{"compound": "rhombohedral AlSc2InSb4", "space_group": "No. 160", "method": "GGA-PBEsol", "hole effective mass (harmonic mean over directions) [m₀]": 0.227}
{"compound": "trigonal Ca2SrSb2", "space_group": "No. 164", "method": "GGA-PBEsol", "hole effective mass (harmonic mean over directions) [m₀]": 0.410, "G_VRH [GPa]": 17.17, "aggregate Young's modulus Y (VRH) [GPa]": 43.83, "elastic constant C11 [GPa]": 59.90, "elastic constant C12 [GPa]": 27.14}